Simulation summary

We ran r2SCAN+rVV10 on Rb2ZrBr6 (Fm-3m, No. 225) and found that its energy of formation is -1.86 eV per atom.
We ran HSE06 on Ca2In2O5 (Pnma, No. 62) and found that its energy of formation is -2.20 eV per atom.
We ran r2SCAN on Pr24Mg7Pt (P4/mmm, No. 123) and found that its energy of formation is -0.06 eV per atom.
When Mg3Ni2Si2 (Pbcm, No. 57) is calculated with r2SCAN, the energy of formation is -0.39 eV per atom.
We ran r2SCAN on melilite-type Ba2MgGe2O7 and found that its energy of formation is -2.60 eV per atom.
We ran r2SCAN+rVV10 on Hf3Te2 (P-3m1, No. 164) and found that its energy of formation is -0.27 eV per atom.
When Y3AlN2 (P63/mmc, No. 194) is calculated with r2SCAN+rVV10, the energy of formation is -1.41 eV per atom.
When V64Al31GeC32 (P-6m2, No. 187) is calculated with r2SCAN, the energy of formation is -0.59 eV per atom.
When Ga7Sn8WF40 (P-1, No. 2) is calculated with r2SCAN, the energy of formation is -2.63 eV per atom.
We ran r2SCAN+rVV10 on Th2Co2In (Cmmm, No. 65) and found that its energy of formation is -0.29 eV per atom.
We ran r2SCAN on CdAs (Pbca, No. 61) and found that its energy of formation is -0.16 eV per atom.
When SrIn2 (P63/mmc) is calculated with r2SCAN+rVV10, the energy of formation is -0.63 eV per atom.
We ran r2SCAN on Li3MnNb4O12 (P1, No. 1) and found that its energy of formation is -2.69 eV per atom.
When BiInTe (P21/m, No. 11) is calculated with r2SCAN, the energy of formation is -0.32 eV per atom.
We ran r2SCAN on Na2S2O7 (sodium pyrosulfate) (P-1, No. 2) and found that its energy of formation is -1.75 eV per atom. In the lab, it shows a formation enthalpy of -1938 kJ/mol (298 K).
When ZrTi3N (Cm, No. 8) is calculated with r2SCAN, the energy of formation is -0.81 eV per atom.
We ran r2SCANh on InGa16Al15As32 (I-42m, No. 121) and found that its energy of formation is -0.56 eV per atom.
We ran r2SCAN on HfTiSb (I4/mmm, No. 139) and found that its energy of formation is -0.58 eV per atom.
We ran r2SCAN on Mg16FeCo15Ge16 (I-42m, No. 121) and found that its energy of formation is -0.20 eV per atom.
When ZrTi2C2 (R-3m, No. 166) is calculated with LDA, the energy of formation is -0.74 eV per atom.
We ran r2SCAN on NdBN (Cmcm, No. 63) and found that its energy of formation is -1.23 eV per atom.
When Sr3Hg2Tl (Cmmm, No. 65) is calculated with r2SCAN, the energy of formation is -0.57 eV per atom.
When Sc3Fe8Al (P3m1, No. 156) is calculated with r2SCAN, the energy of formation is -0.14 eV per atom.
When NdIn3Al8Sb12 (P1, No. 1) is calculated with HSEsol, the energy of formation is -0.26 eV per atom.
When HfZr4N4 (I4/m, No. 87) is calculated with r2SCAN, the energy of formation is -1.75 eV per atom.
When ordered Ca2Ge0.5Si0.5O4 (F-43m, No. 216) is calculated with HSE06, the energy of formation is -2.70 eV per atom.
We ran r2SCAN+rVV10 on ZrTaS4 (P2/m) and found that its energy of formation is -1.46 eV per atom.
When ScAlO3 perovskite (Pnma) is calculated with r2SCAN, the energy of formation is -3.57 eV per atom.
We ran r2SCAN on Zr6RhTe2 (P-62m, No. 189) and found that its energy of formation is -0.73 eV per atom.
When Ag24RuP7Te32 (P1, No. 1) is calculated with r2SCAN+rVV10, the energy of formation is 0.04 eV per atom.
When MnCoNiSn (P4/nmm) is calculated with r2SCAN, the energy of formation is -0.22 eV per atom.
We ran r2SCAN on MgAg7Zn4 (Cmmm, No. 65) and found that its energy of formation is -0.06 eV per atom.